First-principles data

[LDA] B1 ZnTe: incompressibility = 69 GPa [observed: ZnTe (cubic ZnS type, F-43m): bulk modulus 51 GPa (mean cation polyhedral modulus, equals crystal's by symmetry)]
[PBEsol] LaH2F (P6/mmm): incompressibility = 60 GPa
[LDA] SnCdSeTe (P4/nmm): incompressibility = 60 GPa
[SevenNet-0 (machine-learned potential)] Hg2SSe (P-4m2), using the Cd2SSe cell parameters: incompressibility = 52 GPa